First-principles data

Within DFT-HSE06, Ba2ZnAsBi (space group P21/m) is found to have a formation energy of -1.0 eV/atom. Within DFT-r2SCAN, monoclinic Mn₂CoIrNi₅ (space group Cm) is found to have a formation energy of -0.1 eV/atom.